Calculations on orthorhombic sodium borofluoride (+2.4% shear strain between [010] and [001]) with DFT (PBEsol) yield a mean NN distance of 1.557 Å, a shortest B nearest-neighbour distance of 1.404 Å and a maximum distance from B to its first-shell neighbors of 1.409 Å.

Calculations on Cs2Pt3S2Se2 (Fmm2) (+3% uniaxial strain along [100], other dimensions held) with DFT (PBEsol) yield a mean NN distance of 2.678 Å, a shortest Pt nearest-neighbour distance of 2.349 Å and a maximum distance from Pt to its first-shell neighbors of 2.468 Å.

Calculations on MnFe2Ni (P4/mmm) (+2% uniaxial strain along [001], other dimensions held) with DFT-LDA (remark: doubtful) yield a mean NN distance of 2.408 Å, a shortest Mn nearest-neighbour distance of 2.408 Å and a maximum distance from Mn to its first-shell neighbors of 2.421 Å.

Calculations on an isolated sheet of ZrSSe with DFT (PBEsol) yield a mean NN distance of 2.590 Å, a separation of the outermost nuclei along the surface normal of 3.026 Å, an a of 3.687 Å and a mean Zr-site bond distance (CN = 6) of 2.613 Å.

Calculations on ScGaO3 (C2/m) (+3.38% shear strain between [001] and [010]) with DFT (PBEsol) yield a mean NN distance of 1.888 Å, a shortest Ga nearest-neighbour distance of 1.838 Å and a maximum distance from Ga to its first-shell neighbors of 1.866 Å.

Calculations on SrBaZr2O6 (P4/mmm) (+4.5% shear strain between [001] and [100]) with DFT (PBEsol) yield a mean NN distance of 2.235 Å, a shortest Sr nearest-neighbour distance of 2.803 Å and a maximum distance from Sr to its first-shell neighbors of 3.003 Å.

Calculations on MgCuPCl (R3m) (on the lattice of MgMnPCl) with PBE+D3(BJ) yield a mean NN distance of 2.381 Å and a mean Cu-site bond distance (CN = 3) of 2.223 Å.

Calculations on a sheet of SnBiGaTe4 with DFT (PBE) yield a mean NN distance of 3.016 Å, a separation of the outermost nuclei along the surface normal of 10.87 Å, an a of 4.324 Å and a mean Ga-site bond distance (CN = 6) of 2.975 Å.

With DFT (PBEsol), we obtain for Co3PtSi4 (R3) (+3.38% shear strain between [11-20] and [0001]) a mean NN distance of 2.337 Å, a shortest Co nearest-neighbour distance of 2.324 Å and a maximum distance from Co to its first-shell neighbors of 2.854 Å.

With DFT (PBE), we obtain for platinum digermanide (Pnnm) (+1.5% shear strain between [010] and [100]) a mean NN distance of 2.532 Å, a shortest Ge nearest-neighbour distance of 2.523 Å and a maximum distance from Ge to its first-shell neighbors of 2.575 Å.

With DFT (PBE), we obtain for V2MnCoAs2 (R3m) (-4.5% biaxial strain in the (11-20) plane, other dimensions held) a mean NN distance of 2.267 Å, a shortest Mn nearest-neighbour distance of 2.206 Å and a maximum distance from Mn to its first-shell neighbors of 2.376 Å.

With DFT (PBE), we obtain for lanthanum monoantimonide (Fm-3m) (on the lattice of ErSb) a mean NN distance of 3.122 Å and a mean La-site bond distance (CN = 6) of 3.122 Å.

With PBE+D3(BJ), we obtain for InTaCl8 (P2) (on the lattice of LuTaCl8) a mean NN distance of 2.357 Å and a mean In-site bond distance (CN = 6) of 2.672 Å.

With DFT (PBEsol), we obtain for VTeF2 (P4/mmm) (on the lattice of TaTeF2) a mean NN distance of 2.186 Å and a mean V-site bond distance (CN = 4) of 2.024 Å.

With DFT-LDA, we obtain for Tl3Mg (P63/mmc) (+3% uniaxial strain along [11-20], other dimensions held) a mean NN distance of 3.279 Å, a shortest Mg nearest-neighbour distance of 3.271 Å and a maximum distance from Mg to its first-shell neighbors of 3.401 Å.

Calculations on rhombohedral barium metatitanate (+1.6% uniaxial strain along [0001], other dimensions held) with DFT (PBEsol) yield a mean NN distance of 2.056 Å, a shortest O nearest-neighbour distance of 1.873 Å and a maximum distance from O to its first-shell neighbors of 1.873 Å.

With DFT (PBEsol), we obtain for triiron silicide (Pm-3m) (on the lattice of Fe3Ge) a mean NN distance of 2.534 Å and a mean Si-site bond distance (CN = 12) of 2.534 Å.

With DFT (PBEsol), we obtain for an isolated sheet of ZrSeTe (on the lattice of TiSeTe) a mean NN distance of 2.705 Å, a separation of the outermost nuclei along the surface normal of 3.630 Å and a mean Zr-site bond distance (CN = 6) of 2.748 Å.

Calculations on an isolated sheet of BiSbS3 with DFT (PBE) yield a mean NN distance of 2.755 Å, a separation of the outermost nuclei along the surface normal of 6.577 Å, an a of 3.988 Å and a mean first-shell distance at the S site of 2.834 Å.

With r2SCAN meta-GGA, we obtain for Sn3P2 (Pn-3m) (on the lattice of Zn3P2) a mean NN distance of 2.445 Å and a mean Sn-site bond distance (CN = 4) of 2.445 Å.

With DFT (PBEsol), we obtain for alpha-cristobalite silicon(IV) oxide (P41212) (+1.5% shear strain between [110] and [001]) a mean NN distance of 1.618 Å, a shortest Si nearest-neighbour distance of 1.617 Å and a maximum distance from Si to its first-shell neighbors of 1.621 Å.

With DFT (PBE), we obtain for ZrNiGe2 (Pmn21) (+1.5% biaxial strain in the (001) plane, other dimensions held) a mean NN distance of 2.523 Å, a shortest Ni nearest-neighbour distance of 2.453 Å and a maximum distance from Ni to its first-shell neighbors of 2.506 Å.

With DFT (PBE), we obtain for In2BAs3 (P3m1) (on the lattice of Ga2BAs3) a mean NN distance of 2.266 Å and a mean In-site bond distance (CN = 4) of 2.466 Å.

Calculations on Mg3Hg5Se2Te6 (Cm) (on the lattice of Mg3Cd5Se2Te6) with DFT-LDA yield a mean NN distance of 2.710 Å and a mean Hg-site bond distance (CN = 4) of 2.733 Å.

With r2SCAN meta-GGA, we obtain for Au2BiGaO4 (P-3m1) (on the lattice of Ag2BiGaO4) a mean NN distance of 2.102 Å and a mean Au-site bond distance (CN = 2) of 2.068 Å.

With DFT (PBEsol), we obtain for In3Al5N8 (P3m1) (+1.5% shear strain between [1-100] and [0001]) a mean NN distance of 1.940 Å, a shortest Al nearest-neighbour distance of 1.872 Å and a maximum distance from Al to its first-shell neighbors of 1.966 Å.

With r2SCAN meta-GGA, we obtain for Ta2NbWMo2 (Cmm2) (+1% biaxial strain in the (100) plane, other dimensions held) a mean NN distance of 2.776 Å, a shortest Nb nearest-neighbour distance of 2.785 Å and a maximum distance from Nb to its first-shell neighbors of 2.836 Å.

With DFT (PBE), we obtain for an isolated sheet of SbNbSe4 (+3% biaxial strain in its plane) a mean NN distance of 2.654 Å, a separation of the outermost nuclei along the surface normal of 3.026 Å, a shortest Nb nearest-neighbour distance of 2.595 Å and a maximum distance from Nb to its first-shell neighbors of 2.658 Å.

With r2SCAN meta-GGA, we obtain for Ti5CN4 (C2/m) (+1.5% shear strain between [001] and [010]) a mean NN distance of 2.104 Å, a shortest C nearest-neighbour distance of 2.096 Å and a maximum distance from C to its first-shell neighbors of 2.123 Å.

Calculations on TaW (Cmmm) (+3% uniaxial strain along [010], other dimensions held) with DFT (PBE) yield a mean NN distance of 2.793 Å, a shortest W nearest-neighbour distance of 2.793 Å and a maximum distance from W to its first-shell neighbors of 2.880 Å.

With rev-vdW-DF2, we obtain for Ge2As2Te5 (P-3m1) (+1.6% biaxial strain in the (0001) plane, other dimensions held) a mean NN distance of 2.940 Å, a shortest As nearest-neighbour distance of 2.878 Å and a maximum distance from As to its first-shell neighbors of 3.055 Å.

Calculations on TaMoSe4 (P-6m2) (on the lattice of TaMoS4) with rev-vdW-DF2 yield a mean NN distance of 2.534 Å and a mean Se-site bond distance (CN = 3) of 2.534 Å.